When one Ar atom in vitreous TiSi₂O₆ (at one cell's bottleneck, in a ring of 3 Ti, 4 Si and 7 O atoms, centred 2.19 Å from the nearest atom of the undisturbed glass, closest contact Ar to O 2.59 Å) is calculated with rev-vdW-DF2 on r2SCAN+rVV10 geometries (remark: not checked against measurements; a learned potential made the glass; counted from a lower form of the glass), the E_a for diffusion (highest transition state on the easiest route through the glass vs. the most stable site) is 1.54 eV.